Computed values

HSE06@PBE predicts that the (001) surface of Ruddlesden-Popper Ba2SnO4 [I4/mmm] (19.8 Å film) has a valence band maximum below the vacuum level of 5.01 eV.
PBE gives the (100) facet of tetragonal GeSc$_{2}$Te$_{4}$ [I$\bar{4}$m2] (11.7 Å thick) a valence band maximum below the vacuum level of 4.78 eV.
PBE predicts that the (010) facet of M-yttrium orthotantalate [C2/c] (11.1 Å thick) has a valence band maximum below the vacuum level of 7.08 eV.
PBE+D3(BJ)+SOC predicts that the (111) facet of antifluorite dilithium telluride (7.4 Å thick) has a valence band maximum below the vacuum level of 4.30 eV.